- Cs2Na2IrO4 (C2/m): r2SCAN density of states effective mass for electrons 19 mₑ, effective density of states for electrons at room temperature 2.2e+21 per cm³, spacing of the two lowest conduction bands in the spin channel of the CBM 0.03 eV, hole mass 49 mₑ, hole DOS mass m_dh 12 mₑ, VB effective density of states at room temperature 1e+21 per cm³
- C3H6ClNO (P21/c): r2SCAN+rVV10 density of states effective mass for electrons 3.3 mₑ, effective density of states for electrons at room temperature 1.5e+20 per cm³, energy difference between the first and second conduction bands 0.07 eV, hole mass 8.6 mₑ, hole DOS mass m_dh 16 mₑ, VB effective density of states at room temperature 1.6e+21 per cm³
- AuInSe2 (P-421m): r2SCAN+rVV10 density of states effective mass for electrons 1.4 mₑ, effective density of states for electrons at room temperature 4.3e+19 per cm³, energy difference between the first and second conduction bands 0.57 eV, hole mass 1.1 mₑ, hole DOS mass m_dh 4.0 mₑ, VB effective density of states at room temperature 2e+20 per cm³
- CoSb3(PO4)6 (P1): r2SCAN+U density of states effective mass for electrons 11 mₑ, effective density of states for electrons at room temperature 9.5e+20 per cm³, spacing of the two lowest conduction bands in the spin channel of the CBM 0.04 eV, exchange splitting between the conduction band minima of the two spin channels 1.48 eV, hole mass 21 mₑ, hole DOS mass m_dh 7.4 mₑ